r²SCAN+rVV10 gives monoclinic CrZrTe4 (P2/m) a band center ε_5p − EF of occupied Te states of -2.41 eV.

r²SCAN shifted to the HSE06 gap predicts that YAg(SO4)2 (R-3) has a refractive index at 589 nm (E ⊥ c) of 1.70 and a refractive index nc at 589 nm of 1.72.

r²SCAN+rVV10 shifted to the HSE06 gap gives monoclinic Ca2ZnBiAs (P21/m) a b-axis refractive index at 589 nm of 4.32, a n(589 nm) at 28° from c of 4.26 and a refractive index n at 12° from [100] (λ = 589 nm) of 4.75.

r2SCAN predicts that rhombohedral VW2Mo2 (R-3m) has an interband ε2 at 0.5 eV of 27, an interband ε2 at 0.75 eV of 24, an interband ε2 at 1 eV of 37, an interband ε2 at 1.25 eV of 37, an interband ε2 at 1.5 eV of 32 and an interband ε2 at 2 eV of 26.